Calculated properties

Calculations on C54 titanium digermanide ((011) top surface, current in that plane and perpendicular to [100], single crystal with fully diffuse surfaces, with a the shortest axis and c the longest) with r2SCAN + a Boltzmann size-effect model (remark: not checked against measurements; its bulk resistivity comes from a calculation that missed its lab check) yield a thin-film resistivity at 295 K (5 nm thick) of 34.4 μΩ cm, a thin-film resistivity at 295 K (10 nm thick) of 24.6 μΩ cm and a thin-film resistivity at 295 K (20 nm thick) of 19.2 μΩ cm.
With r2SCAN+rVV10, we obtain for Si2H6 adsorbed on H-terminated Si(111), with one H on each top Si atom (coverage 0.87 per nm², intact) a deformation energy of the surface of 0.00 eV, a deformation energy of the adsorbate of 0.00 eV, an interaction energy of the deformed adsorbate and surface of -0.19 eV and a nonlocal dispersion term of the adsorption energy of -0.16 eV.
Calculations on Al_Si at the (103)[010] symmetric tilt grain boundary in C11b WSi2 (one solute atom per 1.00 nm²) with RPBE (remark: not checked against measurements) yield a segregation energy from a substitutional site in bulk WSi2 (negative if bound) (most stable site) of -0.30 eV.
Calculations on a Sb atom (bonded to 3 Br) of gaseous antimony tribromide (SbBr3) (isolated molecule) with r2SCAN+rVV10 yield a bond length Sb-Br of 2.50 Å.
With ωB97M-V/SMD//B3LYP-D4, we obtain for Ta–O bond cleavage in TaO(OH)2-OTaO(OH)2 (a cluster model of Ta2O5) by H2SO4 in aqueous solution (3 further explicit waters, etchant at 1 mol/L, its parts already together, a path on which the metal first binds the new group) (remark: this method missed its lab check; includes the metal's uptake of water; the metal may hold too few waters; forms with a further bridge, which can be much lower, were left out) a Gibbs energy of the fourth transition state relative to the separated reactants (Ta-O breaks, 25 °C) of -81.7 kJ/mol and a Gibbs energy of the product complex relative to the separated reactants (25 °C) of -84.5 kJ/mol.
Calculations on a surface Zr atom (bonded to 6 O, and to F of the adsorbate; 1.7 Å below the adsorbate-free surface's top heavy atom; one of 3 alike) beside reacted NF3 (split into NO (with O from the slab, with no bond to the surface) and 3 × F (on Zr)) on hydroxylated monoclinic ZrO2(-111) surface (4.5 bridging OH/nm²) (coverage 0.75 per nm²) with r2SCAN+rVV10 (remark: other products may be lower) yield a shortest bond length Zr-O of 2.05 Å, a longest bond length Zr-O of 2.33 Å and a bond length Zr-F (to the adsorbate) of 2.00 Å.
Calculations on cyclo[C(CHCH)CCHCHCH]* → cyclo[C(CHC)CCHCHCH]* + H* on Rh(211) with harmonic transition-state theory on optB88-vdW//rev-vdW-DF2 (remark: the same calculation in rev-vdW-DF2 missed its lab check on barriers) yield a log10 of the forward rate constant in s⁻¹ (200 °C) of 7.1, a log10 of the forward rate constant in s⁻¹ (300 °C) of 8.2, a log10 of the forward rate constant in s⁻¹ (400 °C) of 8.9 and a log10 of the backward rate constant in s⁻¹ (300 °C, per site at unit coverages) of 7.0.
With r2SCAN ΔSCF on r2SCAN+rVV10 geometries, we obtain for a Cl atom (bonded to Ga of the surface) of reacted SiCl4 (split into Cl3Si (on As) and Cl (on Ga)) on clean (110)-oriented GaAs surface (coverage 0.74 per nm²) (remark: not checked against measurements; other products may be lower) a core-level Cl 2p3/2 binding-energy shift (relative to Cl bonded to Si in gaseous SiCl4) of -3.84 eV, an initial-state part of the Cl 2p3/2 shift (relative to Cl bonded to Si in gaseous SiCl4) of -1.64 eV and a final-state (screening) part of the Cl 2p3/2 shift (relative to Cl bonded to Si in gaseous SiCl4) of -2.20 eV.
With r2SCAN meta-GGA, we obtain for amorphous TaB2 with one Ta atom replaced by Al (mean over sites) (remark: a learned potential made the glass) a Bader charge of Al of 2.19 e, a Bader volume of Al of 5.0 Å³, a magnetic moment of Al of 0.0 μB and a distance from Al to its nearest atom of 2.18 Å.
Calculations on the point defect Ni_i in 4H-silicon carbide (in its lowest form at each charge) with r2SCAN meta-GGA (remark: not checked against measurements) yield a relaxation volume (charge +1, Fermi level at the valence band top) of 9.1 Å³, a relaxation volume (charge +1, Fermi level at the conduction band bottom) of 9.5 Å³, a slope of the formation energy with tensile biaxial strain in the (001) plane (charge +1, Fermi level at the valence band top) of -266 meV/%, a slope of the formation energy with tensile strain under uniaxial stress along [100] (charge +1, Fermi level at the valence band top, minimum over orientations) of -113 meV/% and a slope of the formation energy with tensile strain under uniaxial stress along [100] (charge +1, Fermi level at the valence band top, maximum over orientations) of -93 meV/%.
With rev-vdW-DF2 on r2SCAN+rVV10 geometries, we obtain for the reaction Si-C + H2 → Si-H + H-C of one molecule with one Si-C bond in a-SiC:H (42 at.% H, Si40C44H60) (at one 1.88 Å bond picked as typical, with the attacked Si bonded to 4 C, and the leaving C to 2 H and 2 Si at angles of 107°, 108° and 111° to the bond) (remark: the same calculation in r2SCAN+rVV10 missed its lab check on reaction energies; the glass is a bond-switching model) a reaction energy (from the free gas and the empty glass, negative if favourable) of 1.10 eV.
Calculations on an isolated slab with 8 metal-atom layers built from bulk P21/c HfO2 in the (110) orientation (with 3 × (O replaced by NH) on each face per 38 Å² cell) with r2SCAN+rVV10 (remark: not checked against measurements) yield a surface energy (mean of both faces, relative to the crystal and free NH3 and H2O at 0 K) of 3.37 J/m2, an energy relative to the bulk monoclinic (P21/c) phase and free NH3 and H2O at 0 K of 995.3 meV per cation and an energy change from the bare film (per O replaced by NH, taking up NH3 and giving off H2O, negative if favorable) of 1.157 eV.
Calculations on interstitial H in amorphous In-Ga-Zn oxide (In:Ga:Zn = 10:1:1) (28 sampled sites that can trap electrons, Fermi level at the conduction band minimum) with r2SCAN meta-GGA (remark: a learned potential made the glass) yield a share of sites whose stable charge is +1 of 100 %.
With r2SCAN meta-GGA, we obtain for an O atom (bonded to 2 In and 1 Ga; to 3 In and 1 Ga without the defect; 3.47 Å from the defect) at interstitial H (charge -1; as a hydroxyl; nearest metals Ga at 2.4 Å, Ga at 2.6 Å, Zn at 2.9 Å, In at 2.9 Å and Zn at 3.0 Å) in amorphous InGaZnO4 (remark: such values missed their lab check; a learned potential made the glass; it may ionize in a larger cell; metals trap two of the electrons, and in HSE06 such forms are almost never as stable as charge +1; includes a lasting rearrangement of the glass) a quadrupole coupling C_Q of ¹⁷O of 4.36 MHz and a field-gradient asymmetry η of 0.26.
With HSE06 hybrid DFT, we obtain for an O vacancy near the interface of SiO2 on Si(001) under 1.5% biaxial tension (2.7 Å into the amorphous SiO2 from interface 1, at a site bonded to 2 Si, Fermi level at the VBM of Si, against O2 molecules) (remark: one site in one model; not converged with the cell's size; not checked against measurements) a formation energy (charge +2) of 8.73 eV.
With r2SCAN on r2SCAN+rVV10 geometries, we obtain for an Al atom (in AlCl2; bonded to 2 Cl, and to 2 O of the surface) of the adsorbed product of the step O-H* + AlCl3 → O-AlCl2* + HCl on silanol-terminated SiO2 (α-cristobalite, (101) face) with 4.9 single ≡Si–OH sites per nm² (coverage 0.61 per nm²) (remark: the product may have lower forms) a Bader charge of Al (ground state) of 2.44 e, a Bader charge of Al (with the core hole, counting its charge) of 2.77 e and an adsorbate's gain of Bader electrons with the core hole (which overstates the charge transfer) of 0.26.
With ωB97M-V//ωB97X-D3(BJ), we obtain for the gas-phase ion-pair dissociation e⁻ + SiF2ClBr → SiFClBr⁺ + F⁻ + e⁻ (remark: not checked against measurements) a thermochemical threshold energy at 0 K of 11.31 eV.
With PBEsol on r2SCAN geometries, we obtain for Ta5N6 in P63/mcm an energy of formation of -1.31 eV/atom.
With rev-vdW-DF2, we obtain for Ti(CH3)Cl3 adsorbed on Al-terminated γ-TiAl(110) (remark: this method missed its lab check on binding energies) a harmonic free energy of adsorption at 10 Pa (200 °C) of -0.88 eV, a harmonic free energy of adsorption at 10 Pa (300 °C) of -0.59 eV and a harmonic free energy of adsorption at 10 Pa (400 °C) of -0.30 eV.
With binary-encounter-Bethe (BEB) theory on Hartree-Fock orbitals with an ωB97M-V threshold, we obtain for gaseous H3PO3 (name: phosphonic acid) (remark: not checked against measurements) an electron-impact ionization rate coefficient (Maxwellian electrons, kT = 2 eV) of 7.2e-17 m³/s, an electron-impact ionization rate coefficient (Maxwellian electrons, kT = 3 eV) of 7.6e-16 m³/s, an electron-impact ionization rate coefficient (Maxwellian electrons, kT = 5 eV) of 6.2e-15 m³/s and an electron-impact ionization rate coefficient (Maxwellian electrons, kT = 10 eV) of 4e-14 m³/s.
Calculations on In-doped wurtzite AlN with In on 8.33% of cation sites ((0001) film at -1% biaxial strain, one quasi-random Al44In4N48 cell) with r2SCAN meta-GGA (remark: the same calculation in r2SCAN+rVV10 missed its lab check) yield an optical permittivity perpendicular to c of 4.34 and an optical permittivity along c of 4.56.
With CCSD(T)//PBE0-D3(BJ), we obtain for the gas-phase reaction IrHCl2 → IrCl + HCl (remark: not checked against measurements; spin-orbit coupling is treated only roughly; the program warned about an electronic state) a reaction enthalpy at 298 K of 210.0 kJ/mol.
With PBEsol + Boltzmann transport with a constant mean free path, we obtain for BaPtSb in P-6m2 (r2SCAN structure) (remark: not checked against measurements; without dispersion, so weakly bound layers or chains may lie too far apart) a transverse orbital magnetoresistance Δρ/ρ (averaged over three axes, with field times mean free path at 100 T nm) of 0.17 %, a transverse orbital magnetoresistance Δρ/ρ (averaged over three axes, with field times mean free path at 1000 T nm) of 9.2 %, a longitudinal orbital magnetoresistance Δρ/ρ (averaged over three axes, with field times mean free path at 100 T nm) of 0.068 % and a longitudinal orbital magnetoresistance Δρ/ρ (averaged over three axes, with field times mean free path at 1000 T nm) of 2.2 %.
Calculations on the C_N–Si_Al complex in AlN (aluminum nitride) (in its lowest form at each charge) with r2SCAN meta-GGA (remark: not checked against measurements) yield a lowest principal value of the elastic dipole (positive if it expands the crystal) (charge 0) of -0.3 eV, a middle principal value of the elastic dipole (positive if it expands the crystal) (charge 0) of 0.1 eV and a highest principal value of the elastic dipole (positive if it expands the crystal) (charge 0) of 0.9 eV.